Calculated properties

With HSE, we obtain for the C-Na pair (C_{O}–Na_{i}) in low quartz (SiO2) (charge 0, spin 1/2, about C1 symmetry, nucleus: Si with 3 O at 1.61 to 1.64 Å and 1 C at 1.82 Å, 1.82 Å from the atom with the most spin) (remark: the isotropic part lacks core polarization) an isotropic ²⁹Si hyperfine coupling a of 43.4 MHz and an axial ²⁹Si hyperfine coupling b (A∥ = a + 2b) of -1.53 MHz.